DFT results

[PBEsol] K₂YBiS₄ in P2/m, #10, neutral Y vacancy (V_Y), 32-atom cell, from the pure elements: defect formation energy = 9.57 eV
[PBEsol+DMFT] Y2Ni2Ga in Immm: largest lasting moment of a d shell in the paramagnet = 0.050 μB, largest instantaneous moment of a d shell = 1.010 μB, mass enhancement of the quasiparticles = 1.157
[PBEsol] Mg₂CdZnO₄ in P4/mmm, #123, neutral Mg vacancy (V_Mg) (site 1 of 2), 32-atom cell (remark: doubtful: the moment doesn't fit the electron count, so bands are partly filled on this k-mesh): net spin moment of the cell = 1.441 μB, largest spin moment on one atom = 0.170 μB
[r2SCAN] Y₂NBr₃ in C2/m, #12: density = 4.450 g/cm³, mean distance to the nearest neighbour = 2.587 Å, lattice constant a = 17.58 Å, lattice constant b = 3.865 Å, lattice constant c = 11.35 Å, β of the conventional cell = 123.4 °
[SCAN+rVV10] Ti6Al2O in P-3m1, (10-10) surface, 9.9 Å film: work function = 4.18 eV
[r²SCAN+SOC] (101)-oriented BaAlGeF surface in P4/nmm, #129, 3.9 Å film: ionization potential = 3.39 eV
[r2SCAN] In7GaAl2P8Sb2 in Pm: mean distance from In to its 4 nearest neighbours = 2.612 Å, mean distance from Ga to its 4 nearest neighbours = 2.432 Å
[M11] In₂AlPAs₂ in P1, #1, Si-for-Al substitution (Si_Al) (next to 4 As), 1 in 4 (remark: doubtful): theoretical widest gap near the Fermi level = 2.102 eV, net spin moment of the cell = 0.000 μB, largest spin moment on one atom = 0.000 μB